{"formula": "Sn4AuNiSr2", "sg": "Amm2", "xc": "r2SCAN", "N(EF) [per eV per atom]": 0.37}
{"formula": "BaBSe3", "sg": "C2/m", "xc": "r2SCAN+rVV10", "average atomic basin volume of barium from Bader analysis [Å³]": 27.1, "average atomic basin volume of boron from Bader analysis [Å³]": 8.6, "average atomic basin volume of selenium from Bader analysis [Å³]": 35.1}
{"formula": "ReTl3ClF6", "sg": "P4/mbm", "xc": "r2SCAN", "effective density of states for holes at T = 300 K [cm⁻³]": 2.1e+21, "splitting between the top valence band and the next same-spin band [eV]": 0.00, "depth of the opposite-spin valence-band top below the VBM [eV]": 1.22}
{"formula": "C3H3N7O3", "sg": "P-1", "xc": "r2SCAN+rVV10", "stiffness coefficient c45 [GPa]": 1.5, "stiffness coefficient c46 [GPa]": -0.4, "stiffness coefficient c56 [GPa]": -3.9}
{"formula": "V2Co2PbO8", "sg": "I41cd", "xc": "r2SCAN+U", "electron DOS effective mass [m_0]": 7.6, "CB effective density of states at 300 K [cm⁻³]": 5.2e+20, "spacing of the two lowest conduction bands in the spin channel of the CBM [eV]": 0.00, "hole eff. mass [m_0]": 9.7, "m*_DOS,h [m_0]": 7.8, "effective density of states for holes at T = 300 K [cm⁻³]": 5.4e+20}
{"formula": "PtPd2Mg3La3", "sg": "P-62m", "xc": "r2SCAN", "free-carrier plasma energy without interband screening [eV]": 3.19, "smallest eigenvalue of the unscreened plasma frequency tensor [eV]": 2.80, "lowest plasmon excitation energy [eV]": 10.65, "quasi-static Q_LSPR (−ε1/ε2) at 633 nm": 0.66, "percentage of solar radiation absorbed by an opaque slab [%]": 39, "visible light transmittance of a 10 nm film [%]": 37}
{"formula": "C26H18Mn4N20O10", "sg": "P-1", "xc": "r2SCAN+rVV10", "N(EF) [per eV per atom]": 0.12}
{"formula": "Rb4CuGe2O7", "sg": "P-1", "xc": "r2SCAN+U", "volume per atom [Å^3/atom]": 19.7}